Ni4Sn5Ge3 (#215) (+2.4% uniaxial strain along [001]) was studied in GGA-PBEsol, where its softest optical mode frequency at q = 0 (negative if unstable) equals 54.96 1/cm.
fluorite-type AuIn2 (+0.75% uniaxial strain along [110]) was studied in CHGNet 0.3.0 (machine-learned potential), where its softest optical mode frequency at q = 0 (negative if unstable) equals 62.03 1/cm.
Within PBEsol+D3(BJ), Be2Ge2P3Sb (#5) is found to have a harmonic average of the effective mass of holes over crystal directions of 0.193 mₑ.
Within HSE, NbAuAl2 (P4/mmm) (+1% biaxial strain in the (100) plane) is found to have a calculated bandgap of 0.00 eV.
ZnGa2SSe3 (#1) was studied in r²SCAN, where its volume per atom equals 23.4 Å³/atom.
CdHg3H4Br4 (#1) was studied in GGA-PBEsol, where its average electron effective mass equals 0.44 mₑ.
Within DD-r²SCANH, In5GaAl2O12 (#1) (+2% biaxial strain in the (100) plane) is found to have a calculated bandgap of 4.35 eV.
NaGaH4 (F-43m) was studied in r²SCAN, where its softest optical mode frequency at q = 0 (negative if unstable) equals -413.7 1/cm, its average electronic part of the relative permittivity equals 2.934, its directionally averaged long-wavelength refractive index equals 1.713 and its Δn (ne − no) equals 0.000.
Within MEAM (force field), TiNi2 (#63) (+2% uniaxial strain along [010], other dimensions held) (remark: doubtful: it relaxed to a cell whose proportions differ from the given one's by over 8%; without LO-TO splitting) is found to have a highest Γ-point phonon frequency of 295 1/cm.
Within PBEsol on HSE06 bands+SOC, MgZn3O4 (#38) is found to have an electron mobility (directional average, 300 K) of 282.8 cm²/(V s).
Ga3BN2As2 (#8) was studied in GGA-PBEsol, where its volume per atom equals 14.5 Å³/atom.
Cs3AuSeS (R3c) was studied in GGA-PBEsol, where its softest optical mode frequency at q = 0 (negative if unstable) equals 38.07 1/cm, its average electronic part of the relative permittivity equals 3.858, its directionally averaged long-wavelength refractive index equals 1.964 and its Δn (ne − no) equals 0.274.
Cu3Au-type Ni3Sn (+1.6% uniaxial strain along [001], other dimensions held) was studied in r²SCAN, where its mean distance to the closest neighbouring atom equals 2.608 angstrom, its shortest center-to-vertex distance in the Ni coordination polyhedron equals 2.608 angstrom and its maximum first-shell Ni–neighbour separation r_max equals 2.629 angstrom.
Within r²SCAN, CoPt4Ni (#123) is found to have a density of states within about 0.2 eV of the Fermi energy of 0.781 states/eV per atom, a spin polarisation in the vicinity of the Fermi level of -53.44 %, a shear modulus (VRH average) of 100.8 GPa, an E_Hill of 265.9 GPa, an elastic stiffness constant C11 of 446.6 GPa and an elastic stiffness constant C12 of 126.7 GPa.
ZrSc7Sn4 (I-42m) was studied in PET-OMat-S (machine-learned potential), where its softest optical mode frequency at q = 0 (negative if unstable) equals 77.71 1/cm.
AuSbSn (F-43m) was studied in LDA, where its softest optical mode frequency at q = 0 (negative if unstable) equals 95.83 1/cm.